Computed values

According to r²SCAN, a Zn atom (bonded to 4 O; 3.92 Å from the defect) at interstitial H (charge +1; as a hydroxyl; nearest metals Zn at 2.3 Å, Zn at 2.3 Å, Zn at 2.5 Å, In at 2.6 Å and Ga at 2.9 Å) in amorphous form of InGaZnO₄ (remark: not checked against measurements; a learned potential made the glass; without the cell's charged background, about 0.2 eV higher per unit of positive charge; with the core hole its sign may differ) has an initial-state Zn 1s binding-energy shift (relative to its element's mean in the defect-free film) of 0.23 eV and an initial-state Zn 1s binding-energy shift (relative to the same atom without the defect) of 0.05 eV.